Task: estimate the result of a mean-field microkinetic model on rev-vdW-DF2 (worse than guessing on published processes) for thermal ALD of Ir on Ir(100) from Ir(EtCp)(chd), then O3, then H2 (doses: 10 Pa for 2 s then 100 Pa for 10 s then 100 Pa for 10 s, with 5 s purges, chd: 1,3-cyclohexadiene) (remark: this model missed its lab check; the model has no sink for the precursor's carbon, so any that stays limits growth; by-products leave only because the model's crowding weakens their binding; self-limited growth).
Answer: net Ir growth per cycle at 100 °C 1.5 atoms/nm², net Ir growth per cycle at 200 °C 2.4 atoms/nm² and net Ir growth per cycle at 300 °C 1.7 atoms/nm²